Computed values

1. AgTe2Tl3 (P21/c, monoclinic), neutral Tl-on-Ag antisite defect, supercell of 24 atoms: HSE06 calculated largest energy gap near the Fermi level 0.704 eV, calculated E_LUMO − E_HOMO 0.704 eV
2. FeNi, (110)-oriented film, roughly 9 Å in thickness, a {100} face of the cubic parent, outermost iron substituted with ruthenium: r2SCAN electronic DOS in a window of about ±0.2 eV centered on the Fermi energy 0.667 states/eV per atom, spin polarization near EF -54.57 %, largest local magnetic moment (spin contribution) 2.973 μ_B
3. CdHg3Se5Zn (Imm2, orthorhombic), (1 0 0)-oriented surface, film 8.5 angstroms in thickness: HISS (remark: doubtful: it includes the strain energy of another functional's geometry) surface energy per unit area 0.25 J m⁻²
4. CoFeMn2N4 (I-4, tetragonal), Cu atom occupying a Co lattice site, site fraction 1/4: HSE06 substitutional energy 0.46 eV